Computed values

PBEsol ΔSCF on r²SCAN geometries gives an added O atom (bonded to 2 Hf at 2.10 to 2.29 Å and 3 Mo at 2.19 to 2.27 Å; 1.5 Å outside the electrode's outer plane) at interstitial O (1.5 Å outside the electrode's outer plane) in a stack of Mo(110)-electrode/monoclinic HfO2(010)/Mo(110)-electrode structure (remark: atoms' shifts narrowly missed their lab check; one small model of the interface; the oxide's binding energies are probably too high) a core-level O 1s binding energy (from the Fermi level, calibrated to one measured line) of 531.59 eV.
rev-vdW-DF2//r²SCAN+rVV10 predicts that the etch step (*GeH)(*Si)2Si(OH) + HBr(g) → (*GeH)(*Si)2SiBr + H2O(g) (HBr replacing OH) on Si0.5Ge0.5(100) with coadsorbed OH (on every dimer Si) and H (on every dimer Ge) in an alternating-side pattern along the row (at the Si that starts bonded to O at 1.66, Si at 2.35, Si at 2.36 and Ge at 2.47 Å, whose 1.66 Å bond breaks, 1.22 nm² cell) (remark: r2SCAN+rVV10 missed its lab check on barriers; one random arrangement of the alloy) has an activation barrier (from the adsorbed state) of 0.55 eV, a transition-state energy (relative to the separated reactants) of 0.10 eV and a reverse barrier (from the adsorbed products) of 0.82 eV.
DFT (PBEsol) gives N4Si3 (space group P31c, no. 159) (α-Si3N4-type structure, in tension along [0001], other stresses relaxed) a true tensile stress (at 30% tensile strain) of 56.1 GPa and a true tensile stress (at 32.5% tensile strain) of 49.4 GPa.
r²SCAN+rVV10 gives the band of the rock of CH3 bonded to C (the 2nd highest in wavenumber of 5 such; 2 modes per cell) at the reacting site after the step O-HfCl3* + tBuOH → O-HfCl2(OtBu)* + HCl (earlier: HfCl4 binds at O-H and loses Cl as HCl) on (101)-oriented alpha-cristobalite SiO2 with 4.9 Q3 Si-OH surface sites per nm² (1.6 nm² cell) (remark: such values missed their lab check in r2SCAN+rVV10; the product may have lower forms) a harmonic wavenumber (intensity-weighted mean) of 1046 cm-1 and a harmonic wavenumber with D in place of H of 831 cm-1.
r²SCAN+rVV10 gives the VN/Zn0.67Mg0.33O/VN stack in short circuit ((0001)-oriented wurtzite film, V-terminated (111) electrodes) (8 cation planes thick, ordered alloy with zigzag chains of the rarer cation, rock-salt VN strained to fit the film, single domain, at the interface that the polarization points away from) (remark: not checked against measurements; an electrode reconstructed; an interface reacted) a distance from the film's outermost cations to the electrode's first plane of 2.43 Å, a buckling of the electrode's first plane of 0.03 Å, a Bader charge of the nearer half of the electrode of 8.86 e/nm², a mean Bader charge of the film's outermost O of -1.38 e and a greatest height of the film's O beyond its outermost cations of 1.10 Å.
ωB97M-V/C-PCM//B3LYP-D4 gives the aqueous cleavage of the Si-Si bond of SiF-Si at a corner of a ten-atom cage cut from silicon and capped with H, as on a (111) face (a cluster model of silicon) by F⁻ with NH4⁺ (3 further explicit waters, etchant at 1 mol/L, its parts already together, associative path) (remark: this method missed its lab check) a Gibbs energy of the reactant complex relative to the separated reactants (25 °C) of 39.9 kJ/mol, a Gibbs energy of the first transition state relative to the separated reactants (Si-F forms, 25 °C) of 40.0 kJ/mol, a Gibbs energy of the first intermediate relative to the separated reactants (adduct, 25 °C) of 28.4 kJ/mol, a Gibbs energy of the second transition state relative to the separated reactants (Si-O forms and Si-Si breaks, 25 °C) of 76.7 kJ/mol, a Gibbs energy of the second intermediate relative to the separated reactants (with the bond broken and a new group on the center, 25 °C) of 69.9 kJ/mol and a Gibbs energy of the third transition state relative to the separated reactants (H transfer, 25 °C) of 70.6 kJ/mol.
r²SCAN on HSE06 geometries predicts that an oxygen vacancy paired with aluminum on the germanium site in α-quartz GeO2 (space group P3121, no. 152) (charge 0, spin 1/2, about C1 symmetry, nucleus: O with 2 Ge at 1.73 to 1.77 Å, 1.77 Å from the atom with the most spin) has a quadrupole coupling eQVzz/h of ¹⁷O of -7.77 MHz and a net spin on the atom (in its Voronoi cell) of 0.083 electrons.
optB86b-vdW on r²SCAN geometries gives indium on the nickel site in Al3Ni2 (space group P-3m1, no. 164) (rich limits set by the pure elements or spontaneous vacancies, ignoring other compounds) (remark: not checked against measurements) a solution energy (Ni-rich, In from bulk In) of 2.92 eV and a solution energy (Al-rich, In from bulk In) of 1.38 eV.
r²SCAN+rVV10 predicts that the band of the skeletal bend at CH bonded to two C and two W (mixed with the W-C stretch of CH bonded to two C and W; one mode per cell) at the reacting site after the step RuCp2 → Ru(C5H5)* + C5H5* on bare W(110) (1.1 nm² cell) (remark: the product may have lower forms) has a share of the named motion in the band of 41 %.
r²SCAN-D4/SMD//B3LYP-D4 gives the aqueous oxidation of the Ge-Ge bond of Ge(OGeH3)(GeH3)2-GeH3 (a cluster model of germanium under its native oxide) by HO2⁻ (3 further explicit waters, etchant at 1 mol/L, multistep oxidation) (remark: this method missed its lab check) a Gibbs energy of the reactant complex relative to the separated reactants (25 °C) of 14.7 kJ/mol, a Gibbs energy of the intermediate relative to the separated reactants (adduct, 25 °C) of 15.9 kJ/mol, a Gibbs energy of the second transition state relative to the separated reactants (Ge-O forms, Ge-Ge breaks and O-O breaks, 25 °C) of 33.1 kJ/mol and a Gibbs energy of the product complex relative to the separated reactants (25 °C) of -345.0 kJ/mol.
B2GP-PLYP-D3(BJ)//ωB97X-D3(BJ) predicts that the gas-phase dissociative electron attachment e⁻ + Si(OMe)3(dmp) → Si(OMe)2(dmp)⁻ (rearranged) + OCH3 (dmp: 3-dimethylaminopropyl) (remark: not checked against measurements) has a thermochemical threshold energy at 0 K of 4.13 eV.
transition-state theory with Eckart tunneling on PW6B95-D3(BJ)//ωB97X-D3(BJ) gives the gas-phase abstraction Ni(EtCp)2 + CH3 → Ni(cyclo[C(CHCH3)CHCHCHCH])(EtCp) + CH4 (remark: not checked against measurements; spin-contaminated; part of the path wasn't followed, so the barrier may be higher) a log10 of the rate constant in cm³ molecule⁻¹ s⁻¹ (100 °C, high-pressure limit) of -15.6, a log10 of the rate constant in cm³ molecule⁻¹ s⁻¹ (200 °C, high-pressure limit) of -15.2, a log10 of the rate constant in cm³ molecule⁻¹ s⁻¹ (300 °C, high-pressure limit) of -14.9 and a log10 of the rate constant in cm³ molecule⁻¹ s⁻¹ (400 °C, high-pressure limit) of -14.6.
r²SCAN on r²SCAN+rVV10 geometries gives a surface O atom (bonded to H and 3 Zn; level with the adsorbate-free surface's top heavy atom) beside reacted HBr (split into Br (on Zn) and H (on O)) on bare wurtzite ZnO(10-10) surface (coverage 0.75 per nm²) (remark: other products may be lower) a Bader charge of O (ground state) of -1.29 e and a Bader charge of O (with the core hole, counting its charge) of -0.84 e.
LAK with a full core hole on r²SCAN geometries predicts that an O atom (neighbours Zn at 1.94 Å (which has 4 O), Zn at 1.97 Å (5 O), In at 2.04 Å (6 O)) in amorphous oxide with a metal composition of In:Ga:Zn = 2:2:1 (defect-free, quenched sample 8, 1 eV broadening, energy scale calibrated to ZnO's measured peak) (remark: such values missed their lab check; a learned potential made the glass) has a peak energy of the O K-edge absorption (5th of 5 peaks) of 543.3 eV.
DD-r²SCAN gives platinum on the zirconium site in monoclinic O2Zr (space group P21/c, no. 14) (net spin 0 μB at charge -2 and 1 μB at charge -3) (remark: one charge is never the lowest (negative U)) a mass-weighted displacement ΔQ between the charge states (-2/-3) of 2.49 amu^½ Å and a largest displacement of an atom between the charge states (-2/-3) of 0.31 Å.
r²SCAN+rVV10 gives 5-atom Re cluster on CH3-covered Si(111) with full coverage of one CH3 on each top-layer Si atom (lowest form found, unreacted with the surface) (remark: this method missed its lab check; may include a change of the surface itself; rests on an intact structure that is metastable against reacting with the surface) an energy to detach one atom as an isolated adatom of 4.85 eV.